First-principles data

formula; symmetry; case; method; remark; substitutional energy [eV]
Al3Ir; No. 194; Al-site Cu (Cu_Al), 1-in-36 replacement; PET-OMat-S (machine-learned potential); -; -0.3
A7 antimony; -; Pb substitutional (Pb_Sb), 1-in-32 replacement; MACE-MPA-0 (machine-learned potential); -; 0.2
InGaO3; No. 194; Ga-site Sn (Sn_Ga), 1-in-6 replacement; PET-MAD-S 1.6+D3(BJ) (machine-learned potential); -; 1.4
ordered Ga0.75Al0.25Sb0.5As0.5; No. 115; Al-site Pb (Pb_Al), 1-in-4 replacement; MACE-MPA-0 (machine-learned potential); -; 1.0
GaAlO3; -; Ga-site Hg (Hg_Ga) in a sheet, 1-in-7 replacement; AM05; doubtful: it includes the strain energy of another functional's geometry; 4.6
3C-SiC; F-43m; Sb substituting for Si, 1 in 16; GGA-PBEsol; doubtful; 4.2
CdZn5O6; No. 156; Zn-site Ag (Ag_Zn) (site 2 of 5), 1-in-20 replacement; GGA-PBEsol; -; 3.8
gallium arsenide (GaAs); No. 119; As-site Sn (Sn_As), (001)-oriented, in-plane biaxial strain of -3%, 1 of 16 sites doped; GGA-PBEsol; doubtful; 1.5